rev-vdW-DF2 run on reaction MoH(Cp)* → Mo(Cp)* + H* on Mo(111) finished: length of the breaking Mo-H bond in the transition state = 2.56 angstrom, magnitude of the TS imaginary frequency with the slab atoms held fixed = 316 1/cm, net Bader charge of the adsorbate at the transition state = -0.42 e, ΔZPE‡ (forward) = -0.04 eV